| Formula | System | Method | Remark | Result |
|---|---|---|---|---|
| CO at the mono-H-terminated Si(111) surface, one H per topmost Si | adsorbed without dissociation, 0.87/nm² | r2SCAN+rVV10 | - | minimum non-bonding separation of adsorbate C from surface H 2.95 angstrom; largest adsorption-induced change in C-O bond length 0.000 angstrom |
| amorphous SiO₂ bearing 4.1 OH per nm², with adsorbed C₂H₂ | adsorbed without dissociation, 0.69/nm² | r2SCAN+rVV10 | one small patch, and a learned potential made the glass; the surface is metastable, as it has a lower form; at best metastable, as a reacted form is lower in r2SCAN+rVV10 | minimum non-bonding separation of adsorbate C from surface H 2.17 angstrom; largest adsorption-induced change in C-H bond length 0.009 angstrom; largest change in d(C–C) from the free to the adsorbed molecule 0.003 angstrom |